Simulation summary

Calculations on Sr2Pd2Cd [Immm] with PBEsol yield an electron-phonon resistivity at 300 K along the direction of highest conductivity of 8.05 uOhm cm, a ρ$_{max}$/ρ$_{min}$ over crystal directions of 1.76, a ρ$_{ph}$(77 K) from Ziman's resistivity formula of 2.20 uOhm cm, a relative temperature coefficient of the electron-phonon resistivity, d(ln ρ)/dT, at 300 K of 0.344 % per K, a Drude relaxation time at 300 K of 21.5 fs and a ħω_p (PBEsol) of 4.62 eV.

With r2SCAN, we obtain for La$_{4}$Pt$_{3}$ [R-3c, no. 167] an electron-phonon resistivity at 300 K along the direction of highest conductivity of 166.66 uOhm cm.

Calculations on Ti$_{2}$CO [I4$_{1}$/amd, no. 141] with r2SCAN yield an electron-phonon resistivity at 300 K along the direction of highest conductivity of 14.38 uOhm cm.

Calculations on Y5Ge4 [Cmce] with r2SCAN yield an electron-phonon resistivity at 300 K along the direction of highest conductivity of 75.05 uOhm cm.

With r2SCAN, we obtain for CaIn$_{2}$ [P6$_{3}$/mmc, no. 194] an electron-phonon resistivity at 300 K along the direction of highest conductivity of 25.05 uOhm cm.

Calculations on TiNb$_{4}$Mo$_{3}$ [Pmmm, no. 47] with PBEsol yield an electron-phonon resistivity at 300 K along the direction of highest conductivity of 13.02 uOhm cm, a ρ$_{max}$/ρ$_{min}$ over crystal directions of 1.73, a ρ$_{ph}$(77 K) from Ziman's resistivity formula of 2.25 uOhm cm, a relative temperature coefficient of the electron-phonon resistivity, d(ln ρ)/dT, at 300 K of 0.370 % per K, a Drude relaxation time at 300 K of 7.5 fs and a ħω_p (PBEsol) of 6.18 eV.

Calculations on Na$_{2}$Pd$_{4}$Ga$_{3}$ [Cmce, no. 64] with r2SCAN yield an electron-phonon resistivity at 300 K along the direction of highest conductivity of 19.88 uOhm cm.